Simulation summary

amorphous SiO₂ layer on rutile SnO₂(101), Si atom (bonded to 4 O at 1.60 to 1.63 Å; 5.5 Å into the amorphous SiO2 from the interface) in a stack | PBEsol ΔSCF on HSE06 geometries (remark: atoms' shifts narrowly missed their lab check; one small model of the interface; the frozen core made Si's shifts 12% too large in test molecules) | Si 2p core-level shift with respect to the mean binding energy in the a-SiO₂ interior: 0.10 eV | initial-state Si 2p core-level shift with respect to the average line position inside the a-SiO₂: 0.12 eV | ΔBE(Si 2p) from final-state screening (vs. a-SiO₂ interior average): -0.02 eV
SiO₂ film on the Si(001) substrate, Si atom (bonded to 3 O at 1.58 to 1.59 Å and 1 F at 1.68 Å; bonded to the added F; 1.4 Å into the amorphous SiO2 from the interface) at a regular Si-Si bond with added F (charge +1; 0.2 Å into the amorphous SiO2 from the interface) in a stack | PBEsol ΔSCF on HSE06 geometries (remark: atoms' shifts narrowly missed their lab check; one small model of the interface; a final state kept from drawing electrons into an empty level; the frozen core made Si's shifts 12% too large in test molecules) | ΔEB(Si 2p) relative to the same atom in the defect-free system: 2.44 eV | Si 2p core-level shift in the initial-state approximation, with respect to the same atom in the absence of the defect: 1.82 eV | contribution of final-state screening to the silicon 2p XPS shift compared with the same atom without the defect: 0.62 eV
wurtzite aluminum nitride (P6₃mc), complex formed by silicon at the aluminum position and silicon at the aluminum position, charge 0, atom: Si with 3 N at 1.79 to 1.80 Å and 2 Al at 2.40 to 2.41 Å, part of the defect | HSE06 ΔSCF on r2SCAN geometries (remark: such values missed their lab check; the frozen core may make Si's shifts 10 to 20% too large) | Si 2p BE shift referenced to the silicon-on-aluminum defect with charge +1: -2.43 eV
SiO₂/4H-SiC(112̄0) system with nitrogen incorporation, Si atom (bonded to 1 O at 1.64 Å, 2 N at 1.76 to 1.77 Å and 1 C at 1.85 Å; 3.5 Å from the defect's centre; 0.8 Å into the 4H-SiC from the interface) at interstitial H (charge -1; 3.8 Å into the 4H-SiC from the interface) in a stack | PBEsol ΔSCF on HSE06 geometries (remark: atoms' shifts narrowly missed their lab check; one small model of the interface; the frozen core made Si's shifts 12% too large in test molecules) | ΔEB(Si 2p) relative to the same atom in the defect-free system: -0.49 eV | Si 2p core-level shift in the initial-state approximation, with respect to the same atom in the absence of the defect: -0.48 eV | contribution of final-state screening to the silicon 2p XPS shift compared with the same atom without the defect: -0.01 eV
SiO₂/Si₃N₄, Si atom (bonded to 1 O at 1.79 Å and 4 N at 1.79 to 2.00 Å; bonded to the added O; 3.2 Å into the amorphous Si3N4 from the interface) at interstitial O (charge -2; 2.6 Å into the amorphous Si3N4 from the interface) in a stack | HSE06 ΔSCF (remark: atoms' shifts narrowly missed their lab check; one small model of the interface; the frozen core made Si's shifts 12% too large in test molecules) | ΔEB(Si 2p) relative to the same atom in the defect-free system: -0.96 eV
amorphous InGaZnO₄ capped with amorphous SiO₂, Si atom (bonded to 3 O at 1.62 to 1.65 Å and 1 Si at 2.39 Å; 1.3 Å from the defect's centre; 3.8 Å into the amorphous SiO2 from the interface) at an O vacancy (charge 0; 3.2 Å into the amorphous SiO2 from the interface) in a stack | PBEsol ΔSCF on HSE06 geometries (remark: atoms' shifts narrowly missed their lab check; one small model of the interface; the frozen core made Si's shifts 12% too large in test molecules) | ΔEB(Si 2p) relative to the same atom in the defect-free system: -0.64 eV | Si 2p core-level shift in the initial-state approximation, with respect to the same atom in the absence of the defect: -0.13 eV | contribution of final-state screening to the silicon 2p XPS shift compared with the same atom without the defect: -0.51 eV
diamond cubic Si (Fd-3m), Bi on Si's site next to Se on Si's site, charge +1, atom: Si with 3 Si at 2.35 Å and 1 Se at 2.41 Å, 2.4 Å from the defect | PBEsol ΔSCF on r2SCAN geometries (remark: such values missed their lab check; one k-point can split like atoms by about 0.3 eV; the frozen core may make Si's shifts 10 to 20% too large) | EB(Si 2p) − EB(Si 2p, perfect crystal): 0.87 eV
SiO2 on Si0.75Ge0.25(001) strained to Si, Si atom (bonded to 3 Si at 2.32 to 2.36 Å and 1 Ge at 2.40 Å; 3.9 Å from the defect's centre; 6.3 Å into the Si0.75Ge0.25 from the interface) at a Ge vacancy (charge 0; 6.3 Å into the Si0.75Ge0.25 from the interface) in a stack | r2SCAN ΔSCF on HSE06 geometries (remark: atoms' shifts narrowly missed their lab check; one small model of the interface; the alloy is an ordered stand-in; the frozen core made Si's shifts 12% too large in test molecules) | ΔEB(Si 2p) relative to the same atom in the defect-free system: -0.25 eV
amorphous SiO2 on monolayer MoS2, Si atom (bonded to 3 O at 1.61 to 1.66 Å and 1 Si at 2.35 Å; 1.3 Å from the defect's centre; 2.0 Å into the amorphous SiO2 from the interface) at an O vacancy (charge 0; 1.8 Å into the amorphous SiO2 from the interface) in a stack | r2SCAN ΔSCF on HSE06+D3(BJ) geometries (remark: atoms' shifts narrowly missed their lab check; one small model of the interface; the frozen core made Si's shifts 12% too large in test molecules) | ΔEB(Si 2p) referenced to the average line position inside the a-SiO₂ layer without the defect: -1.24 eV
Hf₀.₅Zr₀.₅O₂/SiO₂ gate stack on Si(001), Si atom (bonded to 1 H at 1.45 Å and 3 O at 1.59 to 1.69 Å; bonded to the added H; 2.3 Å into the amorphous SiO2 from the SiO2/Hf0.5Zr0.5O2 interface nearest the channel's lower face) at interstitial H (charge -1; 2.5 Å into the amorphous SiO2 from the SiO2/Hf0.5Zr0.5O2 interface nearest the channel's lower face) in a stack | HSE06 ΔSCF (remark: atoms' shifts narrowly missed their lab check; one small model of the interface; atoms move off their sites; the frozen core made Si's shifts 12% too large in test molecules) | ΔEB(Si 2p) relative to the same atom in the defect-free system: -1.22 eV
monoclinic zirconia (P2₁/c), complex formed by silicon at the zirconium position and the oxygen vacancy, charge 0, on the O site with 3 Zr at 2.05 to 2.16 Å, atom: Si with 3 O at 1.69 to 1.80 Å, part of the defect | PBEsol ΔSCF on r2SCAN geometries (remark: such values missed their lab check; the frozen core may make Si's shifts 10 to 20% too large) | Si 2p BE shift referenced to the silicon-on-zirconium defect with charge 0: -1.57 eV
amorphous SiO₂ capped with amorphous Al₂O₃, Si atom (bonded to 1 H at 1.48 Å and 3 O at 1.58 to 1.66 Å; bonded to the added H; 0.2 Å into the amorphous Al2O3 from the interface) at an O vacancy with added 2 H (charge 0; 0.8 Å into the amorphous Al2O3 from the interface) in a stack | r2SCAN ΔSCF on HSE06 geometries (remark: atoms' shifts narrowly missed their lab check; one small model of the interface; the frozen core made Si's shifts 12% too large in test molecules) | ΔEB(Si 2p) relative to the same atom in the defect-free system: 0.19 eV
HfO2/SiO2 on Si0.75Ge0.25(001) strained to Si, Si atom (bonded to 1 H at 1.48 Å and 3 Si at 2.32 to 2.35 Å; bonded to the added H; 4.7 Å into the Si0.75Ge0.25 from the Si0.75Ge0.25/SiO2 interface at the channel's upper face) at N on Si's site with added H (charge 0; 3.2 Å into the Si0.75Ge0.25 from the Si0.75Ge0.25/SiO2 interface at the channel's upper face) in a stack | HSE06 ΔSCF (remark: atoms' shifts narrowly missed their lab check; one small model of the interface; the alloy is an ordered stand-in; the frozen core made Si's shifts 12% too large in test molecules) | EB(Si 2p) − ⟨EB⟩(Si 2p inside defect-free Si₀.₇₅Ge₀.₂₅): -0.16 eV
Si₃N₄ film on the Si(001) substrate, Si atom (bonded to 4 Si at 2.32 to 2.37 Å; 3.2 Å from the defect's centre; 7.9 Å into the Si from the other interface) at interstitial H (charge +1; 8.3 Å into the Si from the interface) in a stack | PBEsol ΔSCF on HSE06 geometries (remark: atoms' shifts narrowly missed their lab check; one small model of the interface; the frozen core made Si's shifts 12% too large in test molecules) | Si 2p XPS chemical shift from the mean binding energy inside the defect-free silicon: 0.34 eV | initial-state contribution to the Si 2p core-level shift relative to the mean line position inside the defect-free Si: 0.33 eV | final-state contribution to the Si 2p core-level shift relative to the mean line inside defect-free Si: 0.01 eV
lanthanum-doped HfO₂/SiO₂ on (001) silicon, Si atom (bonded to 1 B at 2.08 Å and 3 Si at 2.38 to 2.46 Å; bonded to the added B; 1.6 Å into the Si from the Si/SiO2 interface at the channel's lower face) at a Si dangling bond (backed by two Si and one O) with B in place of the Si (charge 0; 1.0 Å into the Si from the Si/SiO2 interface at the channel's lower face) in a stack | r2SCAN ΔSCF on HSE06 geometries (remark: atoms' shifts narrowly missed their lab check; one small model of the interface; the frozen core made Si's shifts 12% too large in test molecules) | ΔEB(Si 2p) relative to the same atom in the defect-free system: -0.05 eV
Si₃N₄ on polar-face Al₀.₂₅Ga₀.₇₅N, Si atom (bonded to 4 N at 1.66 to 1.76 Å; 3.4 Å from the defect's centre; 3.3 Å into the amorphous Si3N4 from the interface at the N face (000-1) of Al0.25Ga0.75N) at an N vacancy (charge -1; 4.0 Å into the amorphous Si3N4 from the interface at the N face (000-1) of Al0.25Ga0.75N) in a stack | r2SCAN ΔSCF on HSE06 geometries (remark: atoms' shifts narrowly missed their lab check; one small model of the interface; a bond of the stack has broken; the frozen core made Si's shifts 12% too large in test molecules) | ΔEB(Si 2p) referenced to the average line position inside the a-Si₃N₄ layer without the defect: -0.95 eV
SiO₂ on polar-face Al₀.₂₅Ga₀.₇₅N, added Si atom (bonded to 4 N at 1.72 to 1.97 Å; 1.6 Å into the Al0.25Ga0.75N from the interface at the metal face (0001) of Al0.25Ga0.75N) at a Ga dangling bond (backed by three N) with Si in place of the Ga (charge +2; 1.6 Å into the Al0.25Ga0.75N from the interface at the metal face (0001) of Al0.25Ga0.75N) in a stack | HSE06 ΔSCF (remark: atoms' shifts narrowly missed their lab check; one small model of the interface; the frozen core made Si's shifts 12% too large in test molecules; includes this model's interface dipole) | ΔEB(Si 2p) referenced to the average line position inside the a-SiO₂ layer without the defect: 0.65 eV
h-boron nitride (P6₃/mmc), complex formed by a boron-on-nitrogen antisite and silicon at the boron position, at the measured lattice, charge -1, atom: Si with 2 N at 1.69 Å and 1 B at 1.75 Å, part of the defect | PBEsol ΔSCF on r2SCAN geometries (remark: such values missed their lab check; the frozen core may make Si's shifts 10 to 20% too large) | Si 2p BE shift referenced to the silicon-on-boron defect with charge +1: -4.11 eV
hafnium silicate (I4₁/amd), complex formed by yttrium at the hafnium position and hydrogen in an interstitial position, charge 0, atom: Si with 4 O at 1.60 to 1.69 Å, 2.2 Å from the defect | r2SCAN ΔSCF (remark: such values missed their lab check; the frozen core may make Si's shifts 10 to 20% too large) | EB(Si 2p) − EB(Si 2p, perfect crystal): 0.57 eV | initial-state Si 2p binding-energy shift with respect to the pristine crystal: 0.51 eV | ΔEB(Si 2p) due to final-state effects (vs. the pristine host): 0.06 eV
4H-silicon carbide, complex formed by boron at the carbon position and magnesium at the silicon position, 4H polytype, charge -1, on the C site with 4 Si at 1.89 Å and the Si site with 4 C at 1.89 to 1.90 Å, atom: Si with 3 C at 1.87 to 1.91 Å and 1 B at 1.92 Å, 1.9 Å from the defect | r2SCAN ΔSCF (remark: such values missed their lab check; the frozen core may make Si's shifts 10 to 20% too large) | ΔEB(Si 2p) relative to the same site in the perfect lattice: -0.82 eV | ΔEB(Si 2p) relative to the perfect-crystal Si site average: -0.83 eV | initial-state contribution to the Si 2p core-level shift relative to the same site in the perfect crystal: -0.72 eV | core-hole screening component of the silicon 2p XPS chemical shift vs. the same crystallographic site in the defect-free crystal: -0.10 eV
Al₂O₃ film on the Si(001) substrate, Si atom (bonded to 1 H at 1.59 Å and 3 Si at 2.33 to 2.35 Å; bonded to the added H; 7.0 Å into the Si from the interface) at interstitial H (charge +1; 7.8 Å into the Si from the interface) in a stack | HSE06 ΔSCF (remark: atoms' shifts narrowly missed their lab check; one small model of the interface; the frozen core made Si's shifts 12% too large in test molecules) | Si 2p XPS chemical shift from the mean binding energy inside the defect-free silicon: 1.13 eV
HfO2/SiO2 on Si0.5Ge0.5(001) strained to Si, Si atom (bonded to 4 Si at 2.35 to 2.37 Å; 2.8 Å from the defect's centre; 7.4 Å into the Si0.5Ge0.5 from the Si0.5Ge0.5/SiO2 interface at the channel's upper face) at interstitial H (charge -1; 7.2 Å into the Si0.5Ge0.5 from the Si0.5Ge0.5/SiO2 interface at the channel's upper face) in a stack | r2SCAN ΔSCF on HSE06 geometries (remark: atoms' shifts narrowly missed their lab check; one small model of the interface; the alloy is an ordered stand-in; the frozen core made Si's shifts 12% too large in test molecules) | EB(Si 2p) − ⟨EB⟩(Si 2p inside defect-free Si₀.₅Ge₀.₅): -0.29 eV
Si₄O₅N₂ film on the Si(001) substrate, Si atom (bonded to 3 O at 1.63 to 1.64 Å and 1 N at 1.72 Å; bonded to the added O; 2.7 Å into the amorphous Si4O5N2 from the interface) at an N dangling bond (backed by two Si) with O in place of the N (charge 0; 3.6 Å into the amorphous Si4O5N2 from the interface) in a stack | PBEsol ΔSCF on HSE06 geometries (remark: atoms' shifts narrowly missed their lab check; one small model of the interface; the frozen core made Si's shifts 12% too large in test molecules) | ΔEB(Si 2p) relative to the same atom in the defect-free system: 0.37 eV | Si 2p core-level shift in the initial-state approximation, with respect to the same atom in the absence of the defect: 0.31 eV | contribution of final-state screening to the silicon 2p XPS shift compared with the same atom without the defect: 0.06 eV
SiO₂/Si₀.₅Ge₀.₅(001) system with the in-plane lattice parameter fixed to that of Si, Si atom (bonded to 3 O at 1.62 to 1.65 Å and 1 Si at 2.56 Å; 1.3 Å from the defect's centre; 1.7 Å into the amorphous SiO2 from the interface) at an O vacancy (charge 0; 2.2 Å into the amorphous SiO2 from the interface) in a stack | PBEsol ΔSCF on HSE06 geometries (remark: atoms' shifts narrowly missed their lab check; one small model of the interface; the alloy is an ordered stand-in; the frozen core made Si's shifts 12% too large in test molecules; includes this model's interface dipole) | EB(Si 2p) − ⟨EB⟩(Si 2p inside defect-free Si₀.₅Ge₀.₅): 2.92 eV | Si 2p ΔBE (initial-state part, ref. mean BE inside Si₀.₅Ge₀.₅ without the defect): 1.49 eV | ΔEB(Si 2p), final-state component, referred to the average line inside the Si₀.₅Ge₀.₅ in the defect-free structure: 1.43 eV
cubic diamond (carbon), complex formed by a substitutional beryllium atom and a substitutional silicon atom, charge 0, atom: Si with 6 C at 1.80 to 2.27 Å and 1 Be at 1.95 Å, part of the defect | r2SCAN ΔSCF (remark: such values missed their lab check; one k-point can split like atoms by about 0.3 eV; the frozen core may make Si's shifts 10 to 20% too large) | Si 2p BE shift referenced to the silicon-on-carbon defect with charge 0: 0.91 eV | initial-state component of the Si 2p XPS chemical shift, referenced to silicon substituting for carbon in the 0 charge state: 1.23 eV | final-state screening term in ΔEB(Si 2p) relative to Si_C(q = 0): -0.32 eV
Si₂N₂O film on the Si(001) substrate, Si atom (bonded to 2 O at 1.62 to 1.66 Å, 1 N at 1.73 Å and 1 Si at 2.59 Å; 1.3 Å from the defect's centre; 3.3 Å into the amorphous Si2N2O from the interface) at an O vacancy (charge 0; 2.8 Å into the amorphous Si2N2O from the interface) in a stack | r2SCAN ΔSCF on HSE06 geometries (remark: atoms' shifts narrowly missed their lab check; one small model of the interface; the frozen core made Si's shifts 12% too large in test molecules) | ΔEB(Si 2p) relative to the same atom in the defect-free system: -0.82 eV
pseudomorphic Si₀.₅Ge₀.₅/Si(001), Si atom (bonded to 2 Si at 2.35 to 2.41 Å and 1 Ge at 2.40 Å; 2.1 Å from the defect's centre; 6.2 Å into the Si0.5Ge0.5 from the interface) at a Ge vacancy (charge -1; spin moment 1 μB; 4.9 Å into the Si0.5Ge0.5 from the interface) in a stack | r2SCAN ΔSCF on HSE06 geometries (remark: atoms' shifts narrowly missed their lab check; one small model of the interface; the mean of any spin-split line; includes a move of the unpaired electrons, which photoemission may not show; the frozen core made Si's shifts 12% too large in test molecules) | EB(Si 2p) − ⟨EB⟩(Si 2p inside defect-free Si₀.₅Ge₀.₅): -0.80 eV
orthorhombic Hf0.5Zr0.5O2(100) on amorphous SiO2, Si atom (bonded to 4 O at 1.60 to 1.63 Å; 2.9 Å from the defect's centre; 4.3 Å into the amorphous SiO2 from the interface) at an O vacancy (charge +2; 1.9 Å into the amorphous SiO2 from the interface) in a stack | PBEsol ΔSCF on HSE06 geometries (remark: atoms' shifts narrowly missed their lab check; one small model of the interface; the alloy is an ordered stand-in; includes a wider rearrangement of the stack; atoms move off their sites; the defect has rebonded away from its first site; the frozen core made Si's shifts 12% too large in test molecules) | ΔEB(Si 2p) referenced to the average line position inside the a-SiO₂ layer without the defect: 0.38 eV | initial-state contribution to the Si 2p core-level shift relative to the mean line position inside defect-free amorphous SiO₂: 0.44 eV | total minus initial-state Si 2p BE shift, both measured from the mean line inside the amorphous SiO₂ with the defect absent: -0.06 eV
alpha-Al2O3 (R-3c), Ca on Al's site next to Si on Al's site, charge -2, atom: Si with 3 O at 1.67 to 1.74 Å, part of the defect | r2SCAN ΔSCF (remark: such values missed their lab check; the frozen core may make Si's shifts 10 to 20% too large) | Si 2p BE shift referenced to the silicon-on-aluminum defect with charge +1: -3.90 eV | initial-state component of the Si 2p XPS chemical shift, referenced to silicon substituting for aluminum in the +1 charge state: -3.83 eV | final-state screening term in ΔEB(Si 2p) relative to Si_Al(q = +1): -0.07 eV